First-principles data

Formula & System & Functional & Remark & Result \\
\hline
gas-phase reaction MoOCl4 + B(OH)(OSiH3)2 → MoO(OB(OSiH3)2)Cl3 + HCl & second reactant: a molecular model of boron's hydroxyl; surface modeled: silica & PBE0-D3(BJ)//ωB97X-D3(BJ) & not checked against measurements & enthalpic barrier at 298 K from infinitely separated reactants along the singlet reaction path 22.7 kJ/mol \\
otherwise bare Si(001)-(2×1) & reaction SiH2Cl* → SiH2* + Cl* (decomposition of an adsorbed fragment; the group's Cl moves to a surface Si atom that is three or more bonds from its site, and its Si atom bonds to a surface Si atom that is two bonds from its site) at the two atoms of one dimer (Si-SiH2Cl and Si-Cl), 2.36 nm² supercell & RPBE//r2SCAN+rVV10 & not checked against measurements & reaction energy to the product at the most stable site found -0.65 eV \\
the reaction Al(acac)Cl2* → AlCl2* + acac* on Al/Ir-terminated IrAl(110) & acac: acetylacetonate & optB88-vdW//rev-vdW-DF2 & this method puts whole depositions too far uphill & reaction energy at infinite separation of the adsorbed species 0.58 eV \\
reaction Al(CH3)2(Cp)* → Al(CH3)(Cp)* + CH3* on Al-terminated θ-CuAl2(001) & - & harmonic transition-state theory on rev-vdW-DF2 & this method missed its lab check on barriers & log10 of the rate constant of the forward reaction in s⁻¹ at 200 °C 11.6; log10 of the rate constant of the forward reaction in s⁻¹ at 300 °C 11.9; log10 of the rate constant of the forward reaction in s⁻¹ at 400 °C 12.1; log10 of the reactive sticking coefficient at 300 °C -0.1 \\
appearance of H⁺ from gaseous N$_2$H$_4$ under electron impact (co-products: N$_2$H$_3$ + 2 e⁻) & parent molecule: hydrazine & CCSD(T)//ωB97X-D3(BJ) & - & 0 K thermochemical threshold energy 17.07 eV \\
one Ru atom on free-standing single-layer trigonal-prismatic (1H) MoS$_2$ with one top-face S vacancy, at 2% biaxial tensile strain & deposited from above, final relaxed position & r2SCAN+rVV10 & this method missed its lab check & out-of-plane position relative to the sheet centre plane 1.85 Å \\
gas-phase reaction LaCl → La + Cl & - & ωB97M(2)//PBE0-D3(BJ) & not checked against measurements; a ground state's spin is unsure; spin-orbit coupling is treated only roughly & bond dissociation enthalpy (BDE) at 298 K 494.9 kJ/mol \\
amorphous SiO$_2$ with 4.1 OH/nm² & band of the antisymmetric C-H stretch of CH3 bonded to C (2 modes per cell) at the reacting site after the step O-H* + Si(nPr)(OMe)3 → O-Si(nPr)(OMe)2* + MeOH, 1.5 nm² surface cell & GGA-PBEsol & one small patch, and a learned potential made the glass; the product may have lower forms & mean bond length ⟨r⟩ of the stretching bonds 1.104 Å \\